BaRhTeO6 (P312) / DFT-r2SCAN / u$_{rms}$ of Ba along c at 298 K: 0.079 Å / √⟨u_⊥c²⟩ of Ba at 298 K: 0.102 Å / u$_{rms}$ of Rh along c at 298 K: 0.080 Å / √⟨u_⊥c²⟩ of Rh at 298 K: 0.065 Å / u$_{rms}$ of Te along c at 298 K: 0.079 Å / √⟨u_⊥c²⟩ of Te at 298 K: 0.065 Å
monoclinic chromium trioxide (CrO$_{3}$) (P2$_{1}$/c) / r2SCAN+rVV10 / rms displacement u$_{rms}$ of Cr along [100] at T = 298 K: 0.150 Å / rms vibrational amplitude of Cr in the b direction at 298 K: 0.173 Å / u$_{rms}$ of Cr along c at 298 K: 0.146 Å / rms displacement u$_{rms}$ of O along [100] at T = 298 K: 0.181 Å / rms vibrational amplitude of O in the b direction at 298 K: 0.209 Å / u$_{rms}$ of O along c at 298 K: 0.174 Å
monoclinic Ag$_{2}$HgSiTe$_{2}$Se$_{2}$ (C2) / r2SCAN+rVV10 / rms displacement u$_{rms}$ of Si along [100] at T = 298 K: 0.117 Å / rms vibrational amplitude of Si in the b direction at 298 K: 0.114 Å / u$_{rms}$ of Si along c at 298 K: 0.117 Å / rms displacement u$_{rms}$ of Te along [100] at T = 298 K: 0.150 Å / rms vibrational amplitude of Te in the b direction at 298 K: 0.159 Å / u$_{rms}$ of Te along c at 298 K: 0.168 Å
ZnSnAs2 (P-4m2) / r2SCAN+rVV10 / u$_{rms}$ of Zn along c at 298 K: 0.119 Å / √⟨u_⊥c²⟩ of Zn at 298 K: 0.116 Å / u$_{rms}$ of Sn along c at 298 K: 0.107 Å / √⟨u_⊥c²⟩ of Sn at 298 K: 0.097 Å / u$_{rms}$ of As along c at 298 K: 0.103 Å / √⟨u_⊥c²⟩ of As at 298 K: 0.100 Å
orthorhombic Sr$_{2}$GeSe$_{2}$S$_{2}$ (Ama2) / r2SCAN+rVV10 / rms displacement u$_{rms}$ of Se along [100] at T = 298 K: 0.101 Å / rms vibrational amplitude of Se in the b direction at 298 K: 0.125 Å / u$_{rms}$ of Se along c at 298 K: 0.108 Å / rms displacement u$_{rms}$ of S along [100] at T = 298 K: 0.108 Å / rms vibrational amplitude of S in the b direction at 298 K: 0.105 Å / u$_{rms}$ of S along c at 298 K: 0.104 Å
triclinic CdAlCl$_{4}$ (P$\bar{1}$) / r2SCAN+rVV10 / rms displacement u$_{rms}$ of Cd along [100] at T = 298 K: 0.221 Å / rms vibrational amplitude of Cd in the b direction at 298 K: 0.216 Å / u$_{rms}$ of Cd along c at 298 K: 0.165 Å / rms displacement u$_{rms}$ of Al along [100] at T = 298 K: 0.156 Å / rms vibrational amplitude of Al in the b direction at 298 K: 0.156 Å / u$_{rms}$ of Al along c at 298 K: 0.167 Å
monoclinic GeOSe (P2$_{1}$/c) / r2SCAN+rVV10 / rms displacement u$_{rms}$ of Ge along [100] at T = 298 K: 0.128 Å / rms vibrational amplitude of Ge in the b direction at 298 K: 0.107 Å / u$_{rms}$ of Ge along c at 298 K: 0.097 Å / rms displacement u$_{rms}$ of O along [100] at T = 298 K: 0.139 Å / rms vibrational amplitude of O in the b direction at 298 K: 0.114 Å / u$_{rms}$ of O along c at 298 K: 0.174 Å
orthorhombic potassium monophosphide (KP) (P2$_{1}$2$_{1}$2$_{1}$) / r2SCAN+rVV10 / rms displacement u$_{rms}$ of K along [100] at T = 298 K: 0.146 Å / rms vibrational amplitude of K in the b direction at 298 K: 0.186 Å / u$_{rms}$ of K along c at 298 K: 0.155 Å / rms displacement u$_{rms}$ of P along [100] at T = 298 K: 0.121 Å / rms vibrational amplitude of P in the b direction at 298 K: 0.132 Å / u$_{rms}$ of P along c at 298 K: 0.122 Å
monoclinic Cu$_{2}$CdSnTe$_{3}$S (Cm) / r2SCAN+rVV10 / rms displacement u$_{rms}$ of S along [100] at T = 298 K: 0.110 Å / rms vibrational amplitude of S in the b direction at 298 K: 0.115 Å / u$_{rms}$ of S along c at 298 K: 0.106 Å
rhombohedral SrBiFeTiO$_{6}$ (R3) / r2SCAN+U / u$_{rms}$ of Ti along c at 298 K: 0.060 Å / √⟨u_⊥c²⟩ of Ti at 298 K: 0.067 Å / u$_{rms}$ of O along c at 298 K: 0.085 Å / √⟨u_⊥c²⟩ of O at 298 K: 0.088 Å
trigonal InCrVF$_{6}$ (P312) / r2SCAN+U / u$_{rms}$ of In along c at 298 K: 0.175 Å / √⟨u_⊥c²⟩ of In at 298 K: 0.172 Å / u$_{rms}$ of Cr along c at 298 K: 0.139 Å / √⟨u_⊥c²⟩ of Cr at 298 K: 0.103 Å / u$_{rms}$ of V along c at 298 K: 0.143 Å / √⟨u_⊥c²⟩ of V at 298 K: 0.104 Å
triclinic Ag$_{2}$CdZn$_{3}$Ga$_{2}$S$_{8}$ (P1) / DFT-r2SCAN / rms displacement u$_{rms}$ of S along [100] at T = 298 K: 0.100 Å / rms vibrational amplitude of S in the b direction at 298 K: 0.104 Å / u$_{rms}$ of S along c at 298 K: 0.101 Å
monoclinic BiIrO$_{4}$ (C2/c) / DFT-r2SCAN / rms displacement u$_{rms}$ of O along [100] at T = 298 K: 0.080 Å / rms vibrational amplitude of O in the b direction at 298 K: 0.087 Å / u$_{rms}$ of O along c at 298 K: 0.079 Å
Y(CH3ON)2(HCO2)3 (C2) / DFT-r2SCAN / rms displacement u$_{rms}$ of O along [100] at T = 298 K: 0.137 Å / rms vibrational amplitude of O in the b direction at 298 K: 0.155 Å / u$_{rms}$ of O along c at 298 K: 0.139 Å
monoclinic WO(P$_{2}$O$_{7}$) (C2/m) / r2SCAN+rVV10 / rms displacement u$_{rms}$ of O along [100] at T = 298 K: 0.106 Å / rms vibrational amplitude of O in the b direction at 298 K: 0.100 Å / u$_{rms}$ of O along c at 298 K: 0.097 Å
trigonal BiMgIO$_{6}$ (P312) / DFT-r2SCAN / u$_{rms}$ of Bi along c at 298 K: 0.076 Å / √⟨u_⊥c²⟩ of Bi at 298 K: 0.078 Å / u$_{rms}$ of Mg along c at 298 K: 0.090 Å / √⟨u_⊥c²⟩ of Mg at 298 K: 0.070 Å / u$_{rms}$ of I along c at 298 K: 0.065 Å / √⟨u_⊥c²⟩ of I at 298 K: 0.057 Å